Calculated properties

DFT-PBEsol gives rhombohedral Ni4Mo (R-3m) a lowest q = 0 optical phonon frequency ν_opt (minus sign if imaginary) of 85.16 1/cm.
DFT-PBEsol predicts that orthorhombic TiSi3O8 (Cmmm) has a lowest q = 0 optical phonon frequency ν_opt (minus sign if imaginary) of 141.7 1/cm, a ⟨ε∞⟩ of 4.577 and a n_avg (long-wavelength limit, mean over directions) of 2.139.
MACE-MPA-0 (machine-learned potential) predicts that monoclinic SnSc4SbTe2 (P2/m) has a lowest q = 0 optical phonon frequency ν_opt (minus sign if imaginary) of 59.02 1/cm.
DFT-PBEsol gives trigonal Hg3MgSSe3 (P3m1) a lowest q = 0 optical phonon frequency ν_opt (minus sign if imaginary) of 17.77 1/cm.
MACE-MPA-0 (machine-learned potential) gives orthorhombic Co3Cr (Pmmn) a lowest q = 0 optical phonon frequency ν_opt (minus sign if imaginary) of 141.1 1/cm.
PET-MAD-S 1.6 (machine-learned potential) gives V3GaC (Cmcm) a lowest q = 0 optical phonon frequency ν_opt (minus sign if imaginary) of 121.0 1/cm.
PET-OMat-S+D3(BJ) (machine-learned potential) gives rhombohedral Sb4Te2S (R-3m) (remark: doubtful: it relaxed to a cell whose proportions differ from the given one's by over 8%) a lowest q = 0 optical phonon frequency ν_opt (minus sign if imaginary) of 32.57 1/cm.
DFT-PBEsol gives trigonal Ga2AlIn3N3Sb3 (P31m) a lowest q = 0 optical phonon frequency ν_opt (minus sign if imaginary) of 53.89 1/cm.
r²SCAN+D3(BJ) predicts that hexagonal Ga2TeSe (P63mc) (-0.8% biaxial strain in the (0001) plane) has a lowest q = 0 optical phonon frequency ν_opt (minus sign if imaginary) of 17.13 1/cm.
DFT-PBEsol predicts that tetragonal MoRuNb2 (P4/mmm) has a lowest q = 0 optical phonon frequency ν_opt (minus sign if imaginary) of 124.3 1/cm.
MACE-MPA-0 (machine-learned potential) predicts that ScSn2TaO6 (P4/mmm) has a lowest q = 0 optical phonon frequency ν_opt (minus sign if imaginary) of -194.9 1/cm.
SevenNet-0 (machine-learned potential) gives rhombohedral Sn3CdSe2Te2 (R3m) a lowest q = 0 optical phonon frequency ν_opt (minus sign if imaginary) of 27.08 1/cm.
WC predicts that tetragonal Mg2SiTe4 (I-42m) has a lowest q = 0 optical phonon frequency ν_opt (minus sign if imaginary) of 54.65 1/cm.
GFN1-xTB (tight binding) predicts that trigonal Al2GaP3 (P3m1) (-1.6% uniaxial strain along [0001]) has a lowest q = 0 optical phonon frequency ν_opt (minus sign if imaginary) of 72.70 1/cm.
DFT (r2SCAN) predicts that monoclinic La6As2P3Te (C2/m) has a lowest q = 0 optical phonon frequency ν_opt (minus sign if imaginary) of 62.88 1/cm.
DFT-PBEsol gives tetragonal In5RuU (P4/mmm) (remark: not the ground state) a lowest q = 0 optical phonon frequency ν_opt (minus sign if imaginary) of 77.46 1/cm.
DFT-PBEsol gives tetragonal Ir2NpSi2 (P4/nmm) (+2.25% uniaxial strain along [001]) (remark: not the ground state) a lowest q = 0 optical phonon frequency ν_opt (minus sign if imaginary) of 57.90 1/cm.
PET-OMat-S (machine-learned potential) gives orthorhombic MnEr2BaO5 (Immm) a lowest q = 0 optical phonon frequency ν_opt (minus sign if imaginary) of -51.24 1/cm.
PET-MAD-S 1.6 (machine-learned potential) gives rhombohedral SrBa4Te5 (R-3m) a lowest q = 0 optical phonon frequency ν_opt (minus sign if imaginary) of 35.20 1/cm.
SevenNet-l3i5 (machine-learned potential) predicts that tetragonal Al5Mn2Mo (I4/mmm) has a lowest q = 0 optical phonon frequency ν_opt (minus sign if imaginary) of 116.5 1/cm.
PET-OMAD-S (machine-learned potential) gives tetragonal W3V5 (P4/mmm) a lowest q = 0 optical phonon frequency ν_opt (minus sign if imaginary) of 44.62 1/cm.
DFT-PBEsol predicts that LaCr2SiGeC (P4mm) has a lowest q = 0 optical phonon frequency ν_opt (minus sign if imaginary) of 158.4 1/cm.
MACE-MPA-0 (machine-learned potential) gives ThCuNO (P4/nmm) a lowest q = 0 optical phonon frequency ν_opt (minus sign if imaginary) of -153.8 1/cm.
SevenNet-l3i5 (machine-learned potential) predicts that CaBSbO5 (P3121) has a lowest q = 0 optical phonon frequency ν_opt (minus sign if imaginary) of -111.6 1/cm.